According to HISS, the Zn<sub>5</sub>SeTe<sub>4</sub> (100) surface in I-4m2, tetragonal (6.4 Å thick) has an EA of 3.4 eV. According to DFT-r2SCAN, the orthorhombic EuF<sub>3</sub> (100) surface (9.9 Å thick) has an EA of 6.6 eV.